Calculated properties

- low-density a-InGaZnO$_4$ (ρ = 5.53 g/cm³), In atom (bonded to 6 O; 2.87 Å from the defect) at interstitial H (charge +1; as a hydroxyl; nearest metals Zn at 2.3 Å, Ga at 2.5 Å, In at 2.6 Å, Zn at 2.8 Å and In at 2.9 Å): HSE06 on r²SCAN geometries (remark: such values missed their lab check, which had only other elements; a learned potential made the glass) ¹¹⁵In nuclear quadrupole coupling constant (C_Q) 235 MHz